Crystal & Space group & Functional & Result & experiment \\
\hline
trigonal bismuth & P-3m1, No. 164 & r²SCAN & density 8.63 g/cm³; cohesive energy 2.24 eV/atom; states at Fermi level 0.125 per eV per atom & Bi (trigonal, R-3m): cohesive energy 2.17 eV per atom; Bi (α, R-3m): density 9790 kg/m³ (293 K) \\
fluorite-type strontium chloride & - & r²SCAN & density 3.08 g/cm³; energy above competing phases -270 meV/atom; cohesive energy 4.32 eV/atom & density 3.05 g/cm³ (288 to 298 K), cohesive energy 4.23 eV per atom (heats of formation) \\
trigonal Zr$_{3}$O & P-31m, No. 162 & r²SCAN & density 6.65 g/cm³; energy above competing phases 46 meV/atom; cohesive energy 6.45 eV/atom; states at Fermi level 0.69 per eV per atom & - \\
tetragonal NaLaMn$_{2}$Si$_{2}$ & P4mm, No. 99 & r²SCAN & density 4.33 g/cm³; energy above competing phases 137 meV/atom; cohesive energy 3.86 eV/atom; states at Fermi level 0.12 per eV per atom & - \\